At the RPBE level, Se substituting for N (site 3 of 6) in GaAlN2 [P3m1] (1 in 24) shows a calculated widest gap near the Fermi level of 2.084 eV and a calculated gap between filled and empty levels of 0.000 eV. According to HSE06, neutral antisite Bi on the Te sublattice in a sheet of Bi₂Te₂Se (with -1% equibiaxial in-plane strain applied to a 35-atom cell) has a calculated widest gap near the Fermi level of 1.037 eV and a calculated gap between filled and empty levels of 0.274 eV. At the LDA level, a W substitutional on Ta in Ba₂LaTaO₆ [R3̄, No. 148] (site fraction 1/4) shows a calculated widest gap near the Fermi level of 3.083 eV and a calculated gap between filled and empty levels of 0.000 eV. According to HSE03, a S substitutional on As (6-fold site) in a sheet of As₂Te₃ (site fraction 1/12) (remark: doubtful: the step to a band edge, which was taken from another method's bands, may not hold here) has a calculated widest gap near the Fermi level of 0.371 eV and a calculated gap between filled and empty levels of 0.000 eV. At the r²SCAN+D3(BJ) level, a neutral Mo-on-W antisite in a sheet of WMo2S6 (36-atom cell) shows a calculated widest gap near the Fermi level of 1.725 eV and a calculated gap between filled and empty levels of 1.725 eV. According to HSE03, ordered In₀.₅Ga₀.₅Se [P3m1, No. 156] has a calculated widest gap near the Fermi level of 1.056 eV and a calculated gap between filled and empty levels of 1.056 eV. According to LDA, an O substitutional on N (site 6 of 6) in Ga₅AlN₆ [P3m1, No. 156] (site fraction 1/18) has a calculated widest gap near the Fermi level of 1.513 eV and a calculated gap between filled and empty levels of 0.000 eV. According to HSE06@PBE, InAlN2 [P3m1] has a calculated widest gap near the Fermi level of 1.638 eV and a calculated gap between filled and empty levels of 1.638 eV. In the lab, Al0.5In0.5N (alloy, wurtzite, P63mc) shows an optical gap of 2.56 eV (film, sputtered on sapphire, degenerate n-type 10^20-10^21 cm-3, Burstein-Moss shifted).